Simulation summary

According to r2SCAN+rVV10, In4CdI6 (P4/mnc) (remark: without LO-TO splitting) has a maximum zone-center phonon frequency (no LO-TO splitting) of 147 cm^-1.
According to r2SCAN+U, PtNiO4 (Cmmm) (for T = 600 K) has a 50% thermal conductivity accumulation frequency of 110 cm^-1 and a 90% thermal conductivity accumulation frequency of 220 cm^-1.
According to HSE06 with spin–orbit coupling, positive charge carriers (holes) in Ga2GeSe (I-42d) has a highest power factor normalised by the relaxation time at 300 K with a Seebeck coefficient of magnitude no less than 100 microvolts per K of 15 ×10¹⁰ W/(m K² s).
According to HSE06 with spin–orbit coupling, positive charge carriers (holes) in tetragonal thallium monosulfide (I4/mcm) has a largest ratio of power factor to scattering time at 300 K of 3.2 ×10¹⁰ W/(m K² s), a largest ratio of power factor to scattering time at 600 K of 8.4 ×10¹⁰ W/(m K² s) and a largest ratio of power factor to scattering time at 900 K of 14 ×10¹⁰ W/(m K² s).